DFT results

We ran optPBE-vdW on the neutral V_W defect (site 2 of 3) in W3HfN2 (space group #99) (24-atom cell, from the pure elements) (remark: doubtful: it includes the strain energy of another functional's geometry) and found that its defect formation enthalpy ΔHf is 2.19 eV. We ran PBEsol on the Ca_K defect in FeKFr2F6 (space group #225) (1 in 4) and found that its total spin moment per cell is 19 μB and its largest local spin magnetic moment μ_spin is 4.107 μB. We ran GW (G0W0 from r2SCAN) on an atomically thin sheet of ZnSnTe2 (space group #186) (1 layer) and found that its calculated smallest direct gap is 2.421 eV. When Ti3Cu4Si2 (space group P-62m) is calculated with r2SCAN, the mean density of states in a window of roughly ±0.2 eV centred on EF is 0.433 states/eV per atom.